HfNiSi in F-43m was studied in PBEsol, where its hole effective mass (harmonic mean over directions) equals 0.710 m_0, its GH equals 94.09 GPa, its VRH-averaged elastic modulus E equals 237.8 GPa, its c11 equals 294.2 GPa and its c12 equals 104.8 GPa.